Computed values

In2 Si1 Te6 (C2/c, #15) was studied in r²SCAN+rVV10, where its formation energy from the elements equals -0.16 eV/atom.

Within r²SCAN, Ga2 Ti1 Zn1 (P4/mmm, #123) is found to have a formation energy from the elements of -0.41 eV/atom.

Within r²SCAN+U, Li1 Mn3 O8 Zn2 (C2/m, #12) is found to have a formation energy from the elements of -1.95 eV/atom.

Within r²SCAN, La2MgSn9 (P4/mmm) is found to have a formation energy from the elements of -0.33 eV/atom.

Within r²SCAN, Ba1 Co1 Ga2 Zn1 (P4/mmm, #123) is found to have a formation energy from the elements of -0.29 eV/atom.

Al4 Ga5 Zn2 (P1̄, #2) was studied in r²SCAN, where its formation energy from the elements equals 0.10 eV/atom.

SmRu4B4 (I41/acd) was studied in r²SCAN, where its formation energy from the elements equals -0.52 eV/atom.

S3 Tl1 Y1 Zn1 (Cmcm, #63) was studied in r²SCAN, where its formation energy from the elements equals -1.44 eV/atom.

Cl8 Cu2 Na1 Ru1 (P1̄, #2) was studied in r²SCAN+U+rVV10, where its formation energy from the elements equals -0.93 eV/atom.

Within r²SCAN, Ni4 Ta1 Ti1 (P4/mmm, #123) is found to have a formation energy from the elements of -0.35 eV/atom.

CeCoPH (P4/nmm) was studied in r²SCAN, where its formation energy from the elements equals -0.98 eV/atom.

Within r²SCAN+rVV10, Rb3NdBi2Se6 (C2/m) is found to have a formation energy from the elements of -1.29 eV/atom.